Computed values

Compound & Symmetry & Case & Functional & Result \\
\hline
tetragonal cesium selenide & P4/nmm & - & r2SCAN+rVV10 & formation energy from the elements -1.3 eV per atom \\
tetragonal BeSiO$_2$F$_2$ & P-42$_1$m & - & rev-vdW-DF2 & average volume per atom 11 Å^3/atom \\
orthorhombic Mg$_3$GeS$_4$ & Cmmm & - & r2SCAN+rVV10 & calculated band-gap energy 1.9 eV \\
monoclinic ZnHfNb$_2$O$_8$ & P2 & - & HSE06 & calculated E$_g$ (direct) 4.98 eV \\
orthorhombic Cs$_3$Mn$_2$AuO$_4$ & Pmna & - & r²SCAN & maximum on-site magnetic moment 2.97 Bohr magnetons; J$_s$ 0.00 T; E(lowest non-FM order) − E(FM) -128 meV per magnetic atom \\
tetragonal Mn$_2$CoGa & P4/mmm & - & PBE & average volume per atom 13 Å^3/atom \\
Sc3Pt2 & P4/mbm & - & a learned potential, on a structure that the potential relaxed and DFT didn't & MLIP-relaxed volume (no DFT relaxation) 19.34 Å^3/atom; energy of formation ΔE$_f$ from a machine-learned interatomic potential at the geometry optimized with that potential rather than DFT -1.039 eV per atom; MLP-predicted formation energy with respect to competing phases for a structure relaxed by the MLP only, without DFT 49 meV atom⁻¹ \\
tetragonal Mg$_2$Zr$_7$Pt & P4mm & - & r²SCAN & formation energy from the elements -0.2 eV per atom \\
cubic PtSiS & P2$_1$3 & - & r²SCAN & D$_{calc}$ 8.65 g/cc; formation energy with respect to competing phases 36 meV atom⁻¹; cohesive energy (E$_{coh}$) 5.23 eV per atom \\
triclinic Pd$_6$As$_2$Se$_{11}$ & P1 & - & r²SCAN & calculated E$_g$ (direct) 1.11 eV \\
NiMnTi2O6 & No. 1 & - & r2SCAN+U & average volume per atom 11 Å^3/atom \\
MgFeF6 & I4/mmm & - & r2SCAN+U & average volume per atom 14 Å^3/atom \\
hexagonal Sc$_6$FeHg$_2$ & P-62m & - & PBEsol & magnetic moment per atom 0.0 μ_B/atom \\
CsAlI4 & I-4 & - & an optimally tuned hybrid (PBE-based, with a spin-orbit correction) & calculated E$_g$,dir − E$_g$,fund (OT hybrid functional) 0.07 eV \\
tetragonal KVAs & P4/nmm & - & r²SCAN & calculated band-gap energy 0.0 eV \\
rhombohedral Tl$_2$Y$_2$SnS$_5$ & R3m & gap: HSE06, wavelength: 589, thickness: 500 & r2SCAN+rVV10 with independent particles and HSE06's gap & ion-clamped dielectric constant within the independent-particle approximation (IPA) 8.05 \\